* Ag2CuSn (010) in P2_1/m, 9.1 Å thick film: LDA work function 4.9 eV